Computed values

* Cl at the [1-10] Σ11 (332) symmetric tilt grain boundary in bcc Mo, 0.93 nm² per solute atom: RPBE (remark: only its sign in r2SCAN was checked against measurements) change in ideal work of separation per segregant atom, Rice-Wang thermodynamic model, segregant at its most favourable site on either fracture surface (negative if embrittling) -4.75 eV
* S at the [1-210](10-12) STGB in hcp Ru (tilt axis [1-210], boundary plane (10-12)), 0.69 nm² per solute atom: r2SCAN meta-GGA (remark: only its sign was checked against measurements) free-surface minus interface segregation energy per solute atom (Rice-Wang, negative = embrittling), with the solute at its as-cleaved surface site -1.36 eV, segregation-induced change in ideal work of fracture per unit area, solute staying at its as-cleaved site -0.32 J/m^2
* Cl substituting for Ru at the coincidence interface of RuAl(110) with Ti-terminated TiN(111), one solute atom per 1.64 nm², matched at 13:21 surface cells, rotated by 11.3°, TiN strained by 1.7% and -1.2%: r2SCAN meta-GGA (remark: this method missed its lab check; an idealized interface, with no sites tried inside the TiN; the conductor would break within itself first) solute-induced change in the work of separation per solute atom in the Rice-Wang model, solute on the TiN side after fracture (negative = embrittling) -4.69 eV, W_sep(segregated) − W_sep(clean) per unit area, solute on the TiN fracture surface -0.46 J/m^2
* Co solute at a Σ17 [001](410) symmetric tilt GB in fcc Cu, 0.79 nm² per solute atom: r2SCAN meta-GGA (remark: only its sign was checked against measurements) free-surface minus interface segregation energy per solute atom (Rice-Wang, negative = embrittling), with the solute at its as-cleaved surface site 0.22 eV, segregation-induced change in ideal work of fracture per unit area, solute staying at its as-cleaved site 0.04 J/m^2
* Mn substituting for Al at the (211) twin boundary in θ-CuAl2, 0.74 nm² per solute atom: DFT (PBEsol) (remark: not checked against measurements) change in ideal work of separation per segregant atom, Rice-Wang thermodynamic model, segregant at its most favourable site on either fracture surface (negative if embrittling) 0.29 eV
* Mn at the coincidence-lattice interface between Cu(111) and Si-terminated 3C-SiC(111), area per solute 0.72 nm², supercell with 13:9 surface cells, rotation angle 13.9°, in-plane strains in SiC of -1.4% and -1.4%: RPBE (remark: the same calculation in r2SCAN missed its lab check; an idealized interface, with no sites tried inside the SiC; the conductor would break within itself first) Rice-Wang change in work of separation per solute atom, solute on the Cu fracture surface (negative if embrittling) 0.37 eV
* Ti at the Mo(110)/TiN(001) coincidence interface, area per solute 0.84 nm², supercell with 12:10 surface cells, rotation angle 26.2°, in-plane strains in TiN of -1.9% and -4.1%: DFT (PBEsol) (remark: the same calculation in r2SCAN missed its lab check; an idealized interface, with no sites tried inside the TiN; the fracture surfaces are metastable) Rice-Wang change in work of separation per solute atom, solute on the Mo fracture surface (negative if embrittling) -0.11 eV
* Si at the coincidence interface of Mo(110) with N-terminated wurtzite AlN(000-1), one solute atom per 0.84 nm², matched at 6:5 surface cells, rotated by 19.5°, AlN strained by 1.4% and -0.6%: RPBE (remark: the same calculation in r2SCAN missed its lab check; an idealized interface, with no sites tried inside the AlN; includes a transfer of charge that parted faces wouldn't have) solute-induced change in the work of separation per solute atom in the Rice-Wang model, solute on the AlN side after fracture (negative = embrittling) -2.80 eV
* S at the coincidence interface between Ru(0001) and β-Si3N4(0001), area per solute 1.58 nm², supercell with 25:3 surface cells, rotation angle 30°, in-plane strains in Si3N4 of 2.6% and 2.6%: r2SCAN meta-GGA (remark: this method missed its lab check; an idealized interface, with no sites tried inside the Si3N4; includes a transfer of charge that parted faces wouldn't have) solute-induced change in the work of separation per solute atom in the Rice-Wang model, solute on the Si3N4 side after fracture (negative = embrittling) 0.33 eV, W_sep(segregated) − W_sep(clean) per unit area, solute on the Si3N4 fracture surface 0.03 J/m^2
* interstitial N at the Σ9 (221)[1-10] symmetric tilt grain boundary in CsCl-type NiAl, one solute atom per 0.74 nm²: DFT (PBEsol) (remark: not checked against measurements; the cut leaves faces that lie above the crystal's plain ones) free-surface minus interface segregation energy per solute atom (Rice-Wang, negative = embrittling), with the solute at its as-cleaved surface site -0.07 eV
* Si at the Rh/TaN coincidence phase boundary, (111) plane of Rh against the Ta-terminated (0001) plane of WC-type TaN, area per solute 1.00 nm², supercell with 16:13 surface cells, rotation angle 13.9°, in-plane strains in TaN of 1.5% and 1.5%: RPBE (remark: the same calculation in r2SCAN missed its lab check; an idealized interface, with no sites tried inside the TaN; the conductor would break within itself first) solute-induced change in the work of separation per solute atom in the Rice-Wang model, solute on the TaN side after fracture (negative = embrittling) 0.44 eV
* Sc impurity at the Σ5 (210)[001] symmetric tilt grain boundary in face-centered cubic Ir, 0.83 nm² per solute atom: RPBE (remark: only its sign in r2SCAN was checked against measurements; the fracture surfaces are metastable) change in ideal work of separation per segregant atom, Rice-Wang thermodynamic model, segregant at its most favourable site on either fracture surface (negative if embrittling) -0.47 eV
* cobalt segregated at the Ru(0001)∥N-terminated wz-AlN(000-1) coincidence interface, area per solute 0.76 nm², supercell with 4:3 surface cells, rotation angle 30°, in-plane strains in AlN of 0.5% and 0.5%: DFT (PBEsol) (remark: the same calculation in r2SCAN missed its lab check; an idealized interface, with no sites tried inside the AlN) Rice-Wang change in work of separation per solute atom, solute on the Ru fracture surface (negative if embrittling) 0.04 eV
* interstitial C at the (131) twin boundary in C54 TiSi2, one solute atom per 0.73 nm², with a the shortest axis and c the longest: RPBE (remark: not checked against measurements) free-surface minus interface segregation energy per solute atom (Rice-Wang, negative = embrittling), with the solute at its as-cleaved surface site -0.03 eV
* Cl impurity at the Σ5 (310)[001] symmetric tilt grain boundary in face-centered cubic Rh, 0.91 nm² per solute atom: RPBE (remark: only its sign in r2SCAN was checked against measurements) change in ideal work of separation per segregant atom, Rice-Wang thermodynamic model, segregant at its most favourable site on either fracture surface (negative if embrittling) -3.70 eV
* Sb replacing Si at the (103)[010] STGB in C11b WSi2, 1.00 nm² per solute atom: r2SCAN meta-GGA (remark: not checked against measurements) free-surface minus interface segregation energy per solute atom (Rice-Wang, negative = embrittling), with the solute at its as-cleaved surface site -2.33 eV, segregation-induced change in ideal work of fracture per unit area, solute staying at its as-cleaved site -0.37 J/m^2, E_seg^FS (substitutional in bulk WSi2 → as-cleaved surface site, negative = bound) -2.77 eV
* S substituting for Ni at the coincidence interface of Pnma NiSi(010) with two sheets of graphene, solute density one per 1.13 nm², 4:21 coincidence cell, 12.6° rotation, graphene strained by 2.4% and 1%: RPBE+D4 (remark: the same calculation in r2SCAN missed its lab check; an idealized interface, with no sites tried inside the graphene) solute-induced change in the work of separation per solute atom in the Rice-Wang model, solute on the NiSi side after fracture (negative = embrittling) -0.64 eV
* Cu substitution for Ni at the coincidence-lattice interface between NiAl(110) and O-terminated α-quartz SiO2(0001), area per solute 1.74 nm², supercell with 15:8 surface cells, rotation angle 30°, in-plane strains in SiO2 of 2.9% and 0.8%: r2SCAN meta-GGA (remark: this method missed its lab check; an idealized interface, with no sites tried inside the SiO2; the partner has distorted; the conductor would break within itself first; the fracture surfaces are metastable; the bare oxygen-rich face may have a lower form) solute-induced change in the work of separation per solute atom in the Rice-Wang model, solute on the NiAl side after fracture (negative = embrittling) 0.00 eV, W_sep(segregated) − W_sep(clean) per unit area, solute on the NiAl fracture surface 0.00 J/m^2
* interstitial B at the coincidence interface of NiAl(110) with Ta-terminated WC-type TaN(0001), area per solute 1.51 nm², supercell with 13:20 surface cells, rotation angle 16.1°, in-plane strains in TaN of 1.5% and -0.6%: r2SCAN meta-GGA (remark: this method missed its lab check; an idealized interface, with no sites tried inside the TaN; the host has moments that may be an artifact; the conductor would break within itself first) solute-induced change in the work of separation per solute atom in the Rice-Wang model, solute on the TaN side after fracture (negative = embrittling) 0.16 eV, W_sep(segregated) − W_sep(clean) per unit area, solute on the TaN fracture surface 0.02 J/m^2
* Al substituting for Co at the Σ3 (112)[1-10] symmetric tilt boundary in fluorite CoSi2, 1.04 nm² per solute atom: DFT (PBEsol) (remark: not checked against measurements; the fracture surfaces are metastable) change in ideal work of separation per segregant atom, Rice-Wang thermodynamic model, segregant at its most favourable site on either fracture surface (negative if embrittling) -2.15 eV
* interstitial H at the coincidence interface of B20 CoSi(001) with TiN(001), one solute atom per 0.77 nm², matched at 4:9 surface cells, rotated by 0°, TiN strained by -2.4% and -2.4%: DFT (PBEsol) (remark: the same calculation in r2SCAN missed its lab check; an idealized interface, with no sites tried inside the TiN; the interface was relaxed in a higher electronic state) solute-induced change in the work of separation per solute atom in the Rice-Wang model, solute on the CoSi side after fracture (negative = embrittling) -0.33 eV
* S impurity at the Σ5 (310)[001] symmetric tilt grain boundary in face-centered cubic Ag, 1.07 nm² per solute atom: r2SCAN meta-GGA (remark: only its sign was checked against measurements) change in ideal work of separation per segregant atom, Rice-Wang thermodynamic model, segregant at its most favourable site on either fracture surface (negative if embrittling) -0.88 eV, change in the Griffith work of interfacial separation due to the solute (most stable site on either fracture surface) -0.13 J/m^2
* Cd-doped Σ9 (221)[1-10] symmetric tilt grain boundary of fcc Al, 0.96 nm² per solute atom: DFT (PBEsol) (remark: only its sign in r2SCAN was checked against measurements) change in ideal work of separation per segregant atom, Rice-Wang thermodynamic model, segregant at its most favourable site on either fracture surface (negative if embrittling) -0.48 eV
* W substituting for Al at the Σ3 (112)[1-10] symmetric tilt grain boundary in CsCl-type IrAl, one solute atom per 0.88 nm²: r2SCAN meta-GGA (remark: not checked against measurements) free-surface minus interface segregation energy per solute atom (Rice-Wang, negative = embrittling), with the solute at its as-cleaved surface site 0.26 eV, segregation-induced change in ideal work of fracture per unit area, solute staying at its as-cleaved site 0.05 J/m^2, E_seg^FS (substitutional in bulk IrAl → as-cleaved surface site, negative = bound) -1.26 eV